DFT results

| Compound | Symmetry | System | Theory | Remark | Result |
|---|---|---|---|---|---|
| TiHfTe₄ | P2/m, monoclinic | at 1.5 GPa | HISS+SOC | - | density of states within about 0.2 eV of the Fermi level 0.167 states/eV per atom |
| Pt₃CuCa₂ | R3̄m, rhombohedral | - | r2SCAN | - | transverse speed of sound in a polycrystal 2.218 km/s; elastic Debye temperature 281.9 K |
| InAl₃O₄ | Amm2, orthorhombic | - | PBEsol+D3(BJ)-ATM | doubtful: the cell and its end members may not have kept one structure | energy of mixing from InO and AlO in the I4/mmm structure -22.31 meV/atom |
| Cd2Zn2SeTe3 | Pmm2 | - | LDA | - | calculated smallest direct gap 0.449 eV |